First-principles data

When Fe2C in I4/mcm (at 8 GPa) is calculated with DFT (PBEsol), the net spin moment is 1.0 μ_B/atom. Experimentally, Fe2C (ε) at ambient pressure has a saturation moment per atom of 1.15 μB.

We ran rev-vdW-DF2 on SnVW<sub>2</sub>Se<sub>8</sub> in #156 and found that its net spin moment is 0.1 μ_B/atom.

When Co6BSiGe in P-6 (spins ferromagnetic) is calculated with PBEsol+SOC, the net spin moment is 0.5 μ_B/atom.

When Ni<sub>5</sub>CoFe<sub>2</sub> in #47 (ε = +2.4% along [001], all other strain components zero) is calculated with DFT (PBEsol), the net spin moment is 1.3 μ_B/atom.

When MnEu<sub>2</sub>H<sub>6</sub> in #164 (lattice parameters set to Eu<sub>2</sub>MgH<sub>6</sub> values) is calculated with hybrid DFT (HSE06), the net spin moment is 1.7 μ_B/atom.

When TaIrCoZn in F-43m is calculated with BLYP, the net spin moment is 0.2 μ_B/atom.

When AlCoU in #189 (under biaxial strain of +2.25% in the (0001) plane, other dimensions fixed) is calculated with DFT (PBEsol), the net spin moment is 0.4 μ_B/atom.

We ran r²SCAN+rVV10 on Pt<sub>6</sub>CoCr in #99 ((001) plane strained biaxially by -2%) and found that its net spin moment is 0.0 μ_B/atom.

When Co<sub>2</sub>FeNb<sub>2</sub> in #71 is calculated with DFT (PBEsol), the net spin moment is 0.4 μ_B/atom.

When Mn<sub>3</sub>CrMo<sub>4</sub> in #123 (under biaxial strain of +3% in the (001) plane, other dimensions fixed) is calculated with DFT (PBEsol), the net spin moment is 0.3 μ_B/atom.

We ran SCAN on InPt<sub>2</sub>Cr in #123 ((001) plane strained biaxially by -1.2%) and found that its net spin moment is 0.0 μ_B/atom.

We ran DFT (PBEsol) on GaFeMnNb in #215 (lattice parameters set to VMnFeGa values) (remark: doubtful) and found that its net spin moment is 0.2 μ_B/atom.

When Ga<sub>2</sub>Co<sub>3</sub>Mn in #164 (under 6 GPa pressure) is calculated with DFT (LDA), the net spin moment is 0.7 μ_B/atom.

We ran DFT (r2SCAN) on MnTa<sub>3</sub>O<sub>8</sub> in #8 (remark: not the ground state) and found that its net spin moment is 0.4 μ_B/atom.

We ran OFR2 on Ni<sub>7</sub>FeB<sub>4</sub> in #35 ([001]–[010] shear strain: +1.5%) and found that its net spin moment is 0.2 μ_B/atom.

We ran HLE17 on TiGa<sub>2</sub>InP<sub>4</sub> in #111 and found that its net spin moment is 0.1 μ_B/atom.